- MnMoS4 [P2/m]: rVV10 (remark: doubtful: the cell and its end members may not have kept one structure) mixing enthalpy with respect to R-3m MnS2 and R-3m MoS2 50.12 meV/atom